DFT results

Pb2HgSeTe2 in Imm2, orthorhombic; PET-OMat-S (machine-learned potential); lowest optical phonon frequency at Γ (imaginary shown as negative) -26.71 cm⁻¹
Ba2AlAsO6 in Fm-3m; QSGW; calculated Eg (direct) 3.671 eV